We ran r2SCAN on InGaN$_2$ [Cm] and found that its bulk modulus is 162 GPa.
We ran MACE-MPA-0 (machine-learned potential) on HfNi6Sn [P-6m2] and found that its bulk modulus is 174 GPa.
We ran PET-MAD-S 1.6 (machine-learned potential) on Ti3InB [Pm-3m] and found that its bulk modulus is 140 GPa.
When In3BN4 [P-43m] is calculated with PET-OMat-S (machine-learned potential), the bulk modulus is 152 GPa.
We ran HSE06 on YCo2NiB [P4/mmm] (remark: doubtful: a missing or small moment may come from starting with too little spin, or none) and found that its bulk modulus is 180 GPa.
When Ta$_2$CrMn [P4/mmm] is calculated with PBEsol, the bulk modulus is 248 GPa.
We ran LDA on RbKNaAs [F$\bar{4}$3m] and found that its bulk modulus is 23 GPa.
We ran PET-OMat-S (machine-learned potential) on Nb$_2$WTiC$_4$ [Cm] and found that its bulk modulus is 267 GPa.
When Fe$_3$Mo$_3$Ge$_2$ [R32] is calculated with PET-OMat-S (machine-learned potential), the bulk modulus is 199 GPa.
We ran PET-OMAD-S (machine-learned potential) on LiCu$_2$Ge [Fm$\bar{3}$m] and found that its bulk modulus is 98 GPa.
We ran SOGGA on Zr$_2$AgCd [P4/mmm] and found that its bulk modulus is 109 GPa.
When Pt$_5$S$_3$Se$_5$Te$_2$ [P3m1] is calculated with HSE06+D3(BJ) (remark: doubtful: it relaxed to a cell whose proportions differ from the given one's by over 8%), the bulk modulus is 69 GPa.
We ran PET-OMat-S (machine-learned potential) on AlGa2Ge [P4/mmm] and found that its bulk modulus is 62 GPa.
When ZrTiFe$_4$ [F$\bar{4}$3m] is calculated with PBEsol (remark: doubtful), the bulk modulus is 173 GPa.
When Ta$_2$CO [P4/mmm] is calculated with PBEsol, the bulk modulus is 303 GPa.
When Zn$_6$TiO$_8$ [Fm$\bar{3}$m] is calculated with optPBE-vdW, the bulk modulus is 141 GPa.
We ran MACE-MPA-0 (machine-learned potential) on YInCO [R$\bar{3}$m] and found that its bulk modulus is 124 GPa.
We ran LDA on GaAlBP$_3$ [P3m1] and found that its bulk modulus is 105 GPa.
When Co$_6$CuRuAl$_4$ [I4mm] is calculated with r2SCAN (remark: doubtful: it relaxed to a cell whose proportions differ from the given one's by over 8%), the bulk modulus is 157 GPa.
When zinc metasilicate (ZnSiO$_3$) [P$\bar{1}$] is calculated with MACE-MPA-0 (machine-learned potential), the bulk modulus is 70 GPa. As measured, ZnSiO3 (clinopyroxene P21/c) has a bulk modulus of 68 GPa (high-pressure phase).
When IrNi$_7$ [Fm$\bar{3}$m] is calculated with PET-OMat-S (machine-learned potential), the bulk modulus is 209 GPa.
When Zr$_2$ZnAl [I4/mmm] is calculated with PBEsol, the bulk modulus is 110 GPa.
We ran PET-OMAD-S (machine-learned potential) on Li$_3$HF$_2$ [C2/c] and found that its bulk modulus is 57 GPa.
When Pb3ZnSSe3 [Amm2] is calculated with PBEsol, the bulk modulus is 41 GPa.
When BaSrMg$_2$SiGe [Imm2] is calculated with PET-OMat-S (machine-learned potential), the bulk modulus is 35 GPa.
When NaInSnF$_6$ [P312] is calculated with PBEsol, the bulk modulus is 23 GPa.
When Nb$_2$CoAl$_8$ [P4/mmm] is calculated with PBEsol, the bulk modulus is 131 GPa.
When Au6In [C2/m] is calculated with PET-OMAD-S (machine-learned potential), the bulk modulus is 144 GPa.
We ran SevenNet-0 (machine-learned potential) on Cd$_2$PbSiPAs$_3$ [P1] and found that its bulk modulus is 45 GPa.
When Mo$_3$SSe$_5$ [P3m1] is calculated with rVV10, the bulk modulus is 48 GPa.
We ran PBEsol on ScCuOSe [P4/nmm] and found that its bulk modulus is 102 GPa.
When Y2InCu3 [P4mm] is calculated with PBEsol, the bulk modulus is 81 GPa.